First-principles data

MACE-MPA-0 (machine-learned potential) run on Ru2SrBaO6 (space group Amm2), (001) biaxial strain, ε∥ = +2.4%, ε⊥ = 0 finished: elastic strain energy = 15.85 meV per atom, average in-plane stress (tensile positive) = 7.650 GPa
DFT (PBE) run on MoTiN2 (space group P-3m1) finished: lattice parameter along the a axis = 2.865 Å, cell parameter along the c axis = 5.571 Å, D_calc = 7.205 g/cc, average nearest-neighbour interatomic distance = 2.148 Å, minimum first-shell coordination distance d_min of N = 2.133 Å, first-shell N bond distance (max.) = 2.193 Å
DFT (PBEsol) run on FeMgO2 (space group C2/m) (remark: not the ground state) finished: max. atomic spin moment ms = 3.488 Bohr magnetons
MACE-MPA-0+D3(BJ) (machine-learned potential) run on Al3GaMg2O8 (space group Cm), +1.2% [010] uniaxial strain finished: V/N = 10 Å³ per atom
PBE+U run on NiMnHo2O6 double perovskite (remark: 4f levels left out) finished: theoretical k-mesh bandgap (can be wider than the actual bandgap, values under 0.1 eV given as 0) = 1.91 eV
MACE-MPA-0 (machine-learned potential) run on Pb2ScTaO6 (space group Pmm2) finished: V/N = 14 Å³ per atom
MACE-MPA-0 (machine-learned potential) run on NbTaVC3 (space group P3m1) (remark: without LO-TO splitting) finished: highest phonon wavenumber at q = 0 (without LO–TO splitting) = 638 cm^-1
SCAN run on Al2CuRu (space group Cmme) finished: density of states within about 0.2 eV of the Fermi energy = 0.469 states/eV per atom